First-principles data

an intermediate of the gas-phase ligand exchange Rh(Me-amd)(CO)2 + AlH3 → RhH(CO)2 + AlH2(Me-amd), singlet, with both the old and the new bonds; Me-amd: N,N'-dimethylacetamidinate by ωB97X-D3(BJ) -> Al–N distance (bond formed in the reaction) 1.90 angstrom, aluminum-nitrogen bond order from Mayer analysis for the bond that the reaction forms 0.77